Formula; Space group; System; Theory; Remark; Seebeck coefficient at 900 K (doping 1e+18 per cm³) [μV/K]; Seebeck coefficient at 900 K (doping 1e+19 per cm³) [μV/K]; Seebeck coefficient at 900 K (doping 1e+20 per cm³) [μV/K]; Seebeck coefficient at 900 K (doping 1e+21 per cm³) [μV/K]
AgLaSrSeS₂; No. 63; mobile electrons; HSE06 with spin–orbit coupling; -; -639; -441; -248; -88
indium fluoride InF; No. 129; holes in the valence band; HSE06 with spin–orbit coupling; -; -23; -22; -21; 0
NiRhP; P4/nmm; holes; r2SCAN with spin–orbit coupling; The undoped crystal's own electrons and holes change the coefficient by 10 μV/K or more up to 10²¹ per cm³ at 300 K, up to 10²¹ at 600 K and up to 10²¹ at 900 K, and the second set's often at heavier doping and lower temperature too. Those values, of which some even have their sign reversed, hang on the overlap, and on giving electrons and holes the same relaxation time. r2SCAN can close a real gap; -16; -15; -15; -13
Li₂CdSn intermetallic; No. 216; mobile electrons; r2SCAN with spin–orbit coupling; The undoped crystal's own electrons and holes change the coefficient by 10 μV/K or more up to 10²⁰ per cm³ at 300 K, up to 10²⁰ at 600 K and up to 10²¹ at 900 K, and the second set's often at heavier doping and lower temperature too. Those values, of which some even have their sign reversed, hang on the overlap, and on giving electrons and holes the same relaxation time. r2SCAN can close a real gap. HSE06 gives these bands no gap; 26; 23; -13; -141